First-principles data

## Pb, (0001) film, about 15 Å thick, with Ge for the outermost Pb
DFT-PBEsol results
mean nearest-neighbor separation: 3.119 angstrom
thickness between the outermost atoms: 10.53 angstrom
nearest-neighbour separation between a substitutional atom and the host film: 3.039 angstrom

## tetragonal Pd$_2$LaSb$_2$ [P4/nmm, tetragonal]
DFT-PBEsol results
D(E) averaged from about 0.2 eV below to about 0.2 eV above E$_F$: 0.364 states/eV per atom

## w-BN [P63mc], (10-10) surface, 8.9 Å film
PET-OMAD-S (machine-learned potential) results
E$_{surf}$: 2.3 J/m²

## rhombohedral Al$_3$GaO$_6$ [R3, rhombohedral], Si$_{\mathrm{Al}}$ (site 3 of 3), doped with 16.7% silicon
DFT (r2SCAN) results
remark: doubtful
net spin magnetic moment per cell: 0.951 μB
largest atomic spin magnetic moment: 0.414 μB

## hexagonal ZrHfN$_2$ [P-6m2, hexagonal], (11-20) facet, 4.7 Å thick film
DFT-PBEsol results
workfunction: 3.7 eV

## trigonal GaSc$_2$N$_3$ [P-3m1, trigonal], Cd$_{\mathrm{Ga}}$, on 1 of 4 sublattice sites
DFT-PBE results
remark: doubtful
net spin magnetic moment per cell: 0.273 μB
largest atomic spin magnetic moment: 0.027 μB

## Sr4AlTaO8 [C2/m], N substituting for O (next to 1 Ta), 12.5% N
DFT-PBE results
lattice parameter along the a axis: 13.38 angstrom
b: 3.972 angstrom
unit cell dimension c: 7.802 angstrom
⟨d$_{NN}$⟩ at the dopant site: 2.057 angstrom
change in average atomic volume: 1.374 %

## rhombohedral In$_2$TeSe [R3m, rhombohedral], nanosheet, thickness of 2 layers
PBEsol+D3(BJ) results
computed electronic band gap: 0.7 eV

## nickeline (NiAs), neutral Ni$_{\mathrm{As}}$, 32-atom supercell, As-rich conditions
PW91 results
remark: doubtful: it includes the strain energy of another functional's geometry
defect formation enthalpy ΔH$_f$: 1.4 eV

## SnPbSi2O8 [Pm]
DFT-PBE results
effective mass of electrons: 0.29 m₀

## monoclinic AlInCu$_2$O$_4$ [C2/m, monoclinic], (010) facet, 6.1 Å thick film
DFT-PBEsol results
IP: 4.7 eV

## anatase-type ZrO2 [I41/amd], (001) surface, 10.8 Å film
DFT (LDA) results
E$_{vac}$ − E$_{CBM}$: 3.3 eV
lab value: ZrO2 (phase not stated): electron affinity 2.07 eV

## rhombohedral HfSSe [R3m, rhombohedral], nanosheet, thickness of 3 layers
DFT-PBEsol results
remark: doubtful
IP: 6.4 eV

## A15 AlNb$_3$
DFT-PBEsol results
D(E) averaged from about 0.4 eV below to about 0.4 eV above E$_F$: 1.265 states/eV per atom

## ScVGe2 [Pmn21]
DFT-PBEsol results
computed electronic band gap: 0.0 eV

## monoclinic Ge$_6$Si [C2/m, monoclinic], (001) facet, H-capped slab of thickness 9.2 Å
PBE0@PBE results
computed electronic band gap: 2.0 eV

## alpha-ZrSi [Pnma], (001) surface, 5.3 Å film
BLYP results
workfunction: 3.3 eV

## hexagonal Ga$_2$SeS [P6$_3$mc, hexagonal], nanosheet, thickness of 2 layers
PBE+D3(BJ) results
cleaving energy: 0.3 J/m²

## orthorhombic FeTiB$_2$ [Pmn2$_1$, orthorhombic]
PET-OMat-S (machine-learned potential) results
remark: not the ground state
isotropic shear modulus μ (Hill approximation): 167.2 GPa
modulus of elasticity (Hill average): 399.2 GPa

## orthorhombic MnCd$_3$Te$_4$ [Pmm2, orthorhombic], Bi$_{\mathrm{Te}}$ (next to 3 Cd and 1 Mn), on 1 of 16 sublattice sites
PET-OMat-S (machine-learned potential) results
substitution energy: 1.6 eV

## trigonal MoWTaS$_6$ [P3m1, trigonal], Te$_{\mathrm{S}}$ (site 4 of 6), on 1 of 24 sublattice sites
r2SCAN+D3(BJ) results
lattice parameter along the a axis: 3.235 angstrom
unit cell dimension c: 18.57 angstrom
doped-site bond distance d$_{avg}$, averaged over the 3 nearest neighbours: 2.705 angstrom
change in average atomic volume: 2.145 %

## hexagonal NbOSe [P6$_3$mc, hexagonal], nanosheet, thickness of 2 layers
PBE+D3(BJ) results
remark: doubtful
workfunction: 5.3 eV

## orthorhombic NiPdGe$_2$ [Pmn2$_1$, orthorhombic], (100) facet, 14.3 Å thick film
DFT-PBE results
E$_{surf}$: 1.2 J/m²

## Li9Bi2Sb [Immm], (001) surface, 14.0 Å film
DFT-PBEsol results
computed direct gap E$_g$,dir: 0.822 eV

## rhombohedral AlInO$_3$ [R32, rhombohedral]
DFT (r2SCAN) results
remark: doubtful
reciprocal of the direction-averaged inverse hole effective mass: 1.745 m₀

## monoclinic Ti$_5$C$_2$N$_3$ [C2/m, monoclinic], (100) facet, 10.1 Å thick film
DFT-PBEsol results
mean nearest-neighbor separation: 2.011 angstrom
film thickness t from the outermost nuclear positions: 9.378 angstrom
minimum interatomic distance: 1.938 angstrom

## trigonal WSiC$_2$ [P3m1, trigonal], N$_{\mathrm{C}}$ (next to 4 Si), (0001) biaxial strain ε$_∥$ = -0.5% (ordered-cell indexing), 1 of 16 sublattice sites
PET-OMat-S (machine-learned potential) results
substitution energy: -1.6 eV

## SrPtSi [P213], (001) surface, 6.5 Å film
AM05 results
D(E) averaged from about 0.2 eV below to about 0.2 eV above E$_F$: 0.418 states/eV per atom

## HfAl3 [Fmmm]
DFT (r2SCAN) results
remark: doubtful
unit cell dimension c: 17.04 angstrom

## monoclinic Ge$_3$Si$_2$C [Cm, monoclinic], neutral Ge$_{\mathrm{Si}}$ (next to 2 C), 36-atom cell, μ$_i$ = μ$_i$(pure element)
MS2 results
remark: doubtful: it includes the strain energy of another functional's geometry
defect formation enthalpy ΔH$_f$: 0.1 eV

## trigonal GeSSe [P3m1, trigonal], nanosheet, thickness of 4 layers
PBE+D3(BJ) results
mean nearest-neighbor separation: 2.478 angstrom
thickness between the outermost atoms: 20.48 angstrom
average spacing between adjacent layers: 5.857 angstrom

## hexagonal GdCl$_3$, (0001) facet, 6.1 Å thick film
DFT-PBE results
E$_{vac}$ − E$_{CBM}$: 5.8 eV